Computed values

r²SCAN predicts that Sc2ZrRu (Immm, no. 71) has a colour CIELAB (L*) of 77, a colour CIELAB (a*) of 0.00, a colour CIELAB (b*) of 3 and a colour CIELAB (C*) of 3.
r²SCAN predicts that ThFe5P3 (Pnma, no. 62) has an electrons per atom (filled shells, Th 6d) of 3.2, a band centre from the Fermi level (filled shells, Th 6d) of -3.65 eV, an electrons per atom (filled shells, Th 5f) of 0.7, a band centre from the Fermi level (filled shells, Th 5f) of -2.07 eV, an electrons per atom (filled shells, Fe 3d) of 6.8 and a band centre from the Fermi level (filled shells, Fe 3d) of -2.79 eV.